Formula  Space group  Theory  Remark  Result  observed
pyrite-type MgF2  -  hybrid DFT (HSE06)  -  theoretical VBM–CBM gap 9.39 eV  MgF2 (P42/mnm): band gap = 12.0 eV
ZnInGaTe2Se2  P1  r2SCAN+rVV10  -  shear modulus μ 20.5 GPa; elastic modulus (E) 51.8 GPa; Poisson's ratio (μ) 0.27; calculated density 5.48 g/cc; B 36.4 GPa; universal anisotropy index (5G_V/G_R + K_V/K_R − 6) 1.1  -
Ti4C2PSe  P-6m2  DFT (r2SCAN)  -  nearest-neighbour bond length d(Ti–C) 2.16 Å; nearest-neighbour bond length d(Ti–P) 2.51 Å; nearest-neighbour bond length d(Ti–Se) 2.61 Å  -
Cu2HfS3  P21/m, #11  r2SCAN shifted to the HSE06 gap  -  theoretical optical absorption onset relative to E_g 0.24 eV; threshold energy for direct absorption of 10 per micrometer 2.61 eV; absorption coefficient at 589 nm from direct transitions 4.7 per μm; theoretical maximum power conversion efficiency of a 0.5 μm thick solar cell from direct absorption 25.2 %  -
Cs2Pm2ZrSe6  C2/m  r2SCAN+rVV10  4f levels left out  energy above the hull (EAH) 12 meV per atom; calculated density 4.94 g/cc  -
SrRh2Ge  Cmcm  DFT (r2SCAN)  -  ε_1 at 633 nm -0.38; imaginary part of the relative permittivity at 633 nm 15  -
La2YMg2  Cmmm, #65  DFT (r2SCAN)  -  interband ε_2 at 0.5 eV 52; interband ε_2 at 0.75 eV 49; interband ε_2 at 1 eV 49; interband ε_2 at 1.25 eV 44; interband ε_2 at 1.5 eV 33; interband ε_2 at 2 eV 19  -
As2Se3  P-31c, #163  r2SCAN+rVV10  -  plasma frequency ω_p 0.78 eV; rms electron group velocity at E_F 4.74 ×10⁵ m/s; ρλ 398 ×10⁻¹⁶ Ω m²; minimum plasma energy ħω_p 0.75 eV; Drude plasma energy (maximum over directions) 0.79 eV; resistivity–mean free path product along the best axis 387 ×10⁻¹⁶ Ω m²  -